Calculated properties

When cubic CuS8V4 in F-43m, No. 216 is calculated with r²SCAN, the wavelength (dip in reflectance) is 510 nm and the reflectance (dip in reflectance) is 29 %.